Computed values

Calculations on the point defect W_{Y} in Al3 N4 Y1 in Cm, No. 8 (chemically ordered alloy) with r²SCAN with HSE06 band edges yield a highest stable charge of 3 e and a lowest stable charge of 0.00 e.
Calculations on Y on Si's site in α-Si3N4 in P31c (on the 6c site with 4 N neighbours at a mean 1.74 Å) with DD-RSH-CAM (remark: the carriers may be the host's own; a charge may not be stable; this method missed its lab check) yield a highest stable charge of 3 e.
Calculations on the point defect W_{Si} in zincblende GeSi with hybrid DFT (HSE06) (remark: a charge may not be stable) yield a highest stable charge of 0.00 e and a lowest stable charge of -1 e.
With DD-RSH-CAM, we obtain for Ge on Ga's site in wurtzite GaN in P63mc (remark: this method missed its lab check) a highest stable charge of 1 e and a lowest stable charge of 0.00 e.
With hybrid DFT (HSE06), we obtain for the point defect Ru_{In} in indium phosphide a highest stable charge of 1 e.
Calculations on Er on Ge's site in alpha-GeTe in R3m with DD-RSH-CAM (remark: a further charge may be stable; this method missed its lab check) yield a highest stable charge of 1 e and a lowest stable charge of 0.00 e.
With r²SCAN with HSE06 band edges, we obtain for interstitial Cr in Si2ON2 in Cmc21 (remark: a lower state may be missing) a highest stable charge of 2 e and a lowest stable charge of -3 e.
Calculations on interstitial As in Al7BN8 in Cm (an ordered alloy) with r²SCAN with HSE06 band edges (remark: a lower state may be missing; a further charge may be stable) yield a highest stable charge of 3 e.
With DD-RSH-CAM, we obtain for Sn on Mo's site in 2H-MoSe2 in P63/mmc (remark: a charge may not be stable) a highest stable charge of 1 e.
With hybrid DFT (HSE06), we obtain for the point defect O_{Ge} in Ge1 Si3 in P-4m2, No. 115 (chemically ordered alloy) (remark: this method missed its lab check) a highest stable charge of 0.00 e and a lowest stable charge of -1 e.
With hybrid DFT (HSE06), we obtain for the point defect Zr_{Ga} in gallium arsenide (remark: this method missed its lab check) a highest stable charge of 1 e and a lowest stable charge of 0.00 e.
With r²SCAN with HSE06 band edges, we obtain for the point defect Re_{Si} in β-silicon carbide (remark: a charge may not be stable) a highest stable charge of 3 e.
Calculations on the point defect O_{As} in CuAu-I GaAlAs₂ (chemically ordered alloy) with hybrid DFT (HSE06) (remark: this method missed its lab check) yield a highest stable charge of 1 e and a lowest stable charge of -1 e.
With hybrid DFT (HSE06), we obtain for the point defect Ni_{Al} in aluminum arsenide (remark: this method missed its lab check) a highest stable charge of 0.00 e.
Calculations on Na on Mo's site in 3R-MoS2 in R3m with DD-RSH-CAM yield a highest stable charge of 0.00 e.
Calculations on the point defect P_{Mg} in rutile magnesium fluoride in P4₂/mnm, No. 136 with r²SCAN with HSE06 band edges yield a highest stable charge of 3 e and a lowest stable charge of -3 e.
Calculations on the point defect Nb_{In} in Al7 In1 N8 in Cm, No. 8 (chemically ordered alloy) with hybrid DFT (HSE06) (remark: a further charge may be stable) yield a highest stable charge of 2 e and a lowest stable charge of 0.00 e.
Calculations on the point defect Sb_{Se} in cadmoselite (cadmium selenide) with DD-RSH-CAM (remark: a further charge may be stable; this method missed its lab check) yield a highest stable charge of 3 e and a lowest stable charge of -1 e.
With r²SCAN with HSE06 band edges, we obtain for the point defect La_{Zn} in inverse spinel zinc orthostannate in P4₁22, No. 91 (4c Wyckoff site, 4 O neighbors, mean distance 1.99 Å) (remark: a further charge may be stable; this method missed its lab check) a highest stable charge of 1 e and a lowest stable charge of 0.00 e.
With r²SCAN with HSE06 band edges, we obtain for interstitial Mo in YAG (Y3Al5O12) in Ia-3d (remark: a lower state may be missing; a further charge may be stable; the carriers may be the host's own; a charge may not be stable) a highest stable charge of 6 e.
With DD-RSH-CAM, we obtain for N on F's site in rhombohedral YOF in R-3m (remark: a further charge may be stable; the carriers may be the host's own; a charge may not be stable) a highest stable charge of 4 e.
With r²SCAN with HSE06 band edges, we obtain for the point defect La_{Sc} in Al7 N8 Sc1 in Cm, No. 8 (chemically ordered alloy) a highest stable charge of 1 e and a lowest stable charge of 0.00 e.
With hybrid DFT (HSE06), we obtain for the point defect Mnᵢ in α-alumina (remark: a lower state may be missing; a further charge may be stable; this method missed its lab check) a highest stable charge of 4 e and a lowest stable charge of -2 e.
Calculations on a vanadium dopant on a Hf site in o-hafnium oxide in Pca2₁, No. 29 with r²SCAN with HSE06 band edges (remark: a further charge may be stable; this method missed its lab check) yield a highest stable charge of 1 e and a lowest stable charge of -2 e.